| Crystal | Method | Remark | Result |
|---|---|---|---|
| YScO3(001)/ZnSe(110) | r2SCAN+rVV10 | - | ideal work of separation 1.30 J/m^2; shortest film–substrate distance 1.95 Å; interfacial dipole energy -0.79 eV |
| Ag0.5K0.5TaO3–SrSnO3 heterointerface on a (001) Ag0.5K0.5TaO3 substrate | a dielectric-dependent hybrid + spin-orbit coupling | - | valence-band offset (Ag0.5K0.5TaO3 minus SrSnO3) 0.773 eV; computed bandgap of Ag0.5K0.5TaO3 3.584 eV; computed bandgap of SrSnO3 4.507 eV |
| MgS0.375Se0.625/ZnSe0.1875Te0.8125 on InP(110) | HSE06 + spin-orbit coupling | - | conduction-band offset (ZnSe0.1875Te0.8125 minus MgS0.375Se0.625) 0.198 eV; valence-band offset (MgS0.375Se0.625 minus ZnSe0.1875Te0.8125) -1.943 eV; computed bandgap of MgS0.375Se0.625 3.640 eV; computed bandgap of ZnSe0.1875Te0.8125 1.895 eV |
| ZrSiO4(110)/Ca2Ge(100) | r2SCAN+rVV10 | - | ideal work of separation 0.84 J/m^2; shortest film–substrate distance 2.24 Å; interfacial dipole energy 1.28 eV |
| single-layer WS2 with an amorphous Si0.8Sc0.2O1.63N0.18 overlayer | dielectric-dependent PBE0 | a learned potential made the glass; this method failed its lab check | computed dielectric film band gap (Eg) 7.414 eV |
| CaZn2P2(0001)/MgO(100) | r2SCAN+rVV10 | - | ideal work of separation 0.58 J/m^2; shortest film–substrate distance 2.13 Å; interfacial dipole energy 1.12 eV |
| W-terminated W2B(001) (CuAl2 type) with a Rh(111) overlayer | r2SCAN+rVV10 | - | film–substrate separation 2.15 Å |
| P-3m1 SiTe2(0001) on Cm AlGa3N4(010) [wurtzite (11-20)] | r2SCAN+rVV10 | this method failed a lab check: work of separation | ideal work of separation 0.34 J/m^2 |